First-principles data

MgHg2SSe2 [#156] by PBEsol => DOS near E_F (about ±0.2 eV) 0.405 states/eV per atom
Rh2AgGe [#123] by r2SCAN => crystal density 10.99 g/cm^3, mean nearest-neighbor separation 2.667 Å, lattice constant a 4.402 Å, c-axis lattice parameter 3.013 Å, mean distance d_avg of the 8 nearest atoms from the Ag site 2.667 Å
ThSi2-type YSi2 [I41/amd], +1.5% biaxial strain in the (001) plane by PET-OMat-S (machine-learned potential) => lowest zone-center optical phonon frequency (negative if imaginary) 99.74 cm^-1
AlB2-type ZrB2 [P6/mmm], -0.8% uniaxial strain along [1-100] by LAK => calculated bandgap 0.00 eV